When SnZnGe₂O₆(001) surface (space group C2/c) (10.6 Å thin film) is calculated with GGA-PBEsol, the average nearest-neighbor distance ⟨d_NN⟩ is 1.795 angstrom, the film thickness (nucleus to nucleus) is 9.904 angstrom and the minimum distance between any two atoms is 1.717 angstrom.
We ran GGA-PBEsol on a (11-20) film of Ni₃GeSi (thickness: approx. 8 Å, indexing: ordered cell, substitution: Pd for outermost Ge) and found that its average nearest-neighbor distance ⟨d_NN⟩ is 2.322 angstrom, its thickness between the outermost atoms is 6.143 angstrom and its d_NN between a substituted site and the rest of the film is 2.454 angstrom.
When B₄PAs₂Sb(010) surface (space group Cm) (8.5 Å thin film) is calculated with r²SCAN, the average nearest-neighbor distance ⟨d_NN⟩ is 2.010 angstrom, the film thickness (nucleus to nucleus) is 7.585 angstrom and the minimum distance between any two atoms is 1.897 angstrom.
When Sr₂N₂F(010) surface (space group C2/c) (8.4 Å thin film) is calculated with r²SCAN, the average nearest-neighbor distance ⟨d_NN⟩ is 2.001 angstrom, the film thickness (nucleus to nucleus) is 7.030 angstrom and the minimum distance between any two atoms is 1.256 angstrom.
We ran GGA-PBEsol on a (11-20) film of Rb2YScS4 (about 8 Å thick, with Na for the outermost Rb) and found that its average nearest-neighbor distance ⟨d_NN⟩ is 2.617 angstrom, its thickness between the outermost atoms is 7.327 angstrom and its d_NN between a substituted site and the rest of the film is 2.692 angstrom.
When a (001) film of Hf₂Pd₂Au (thickness: approx. 10 Å, indexing: ordered cell, substitution: Cu for outermost Au) is calculated with GGA-PBEsol, the average nearest-neighbor distance ⟨d_NN⟩ is 2.666 angstrom, the thickness between the outermost atoms is 7.191 angstrom and the d_NN between a substituted site and the rest of the film is 2.716 angstrom.
We ran r²SCAN on the (001) surface of Y3Co (space group Pnma) (15.4 Å film) and found that its average nearest-neighbor distance ⟨d_NN⟩ is 2.632 angstrom, its film thickness (nucleus to nucleus) is 13.87 angstrom and its minimum distance between any two atoms is 2.480 angstrom.
We ran r²SCAN on the (001) surface of Au2Pd3Sn2 (space group C2/m) (6.5 Å film) and found that its average nearest-neighbor distance ⟨d_NN⟩ is 2.735 angstrom, its film thickness (nucleus to nucleus) is 5.126 angstrom and its minimum distance between any two atoms is 2.706 angstrom.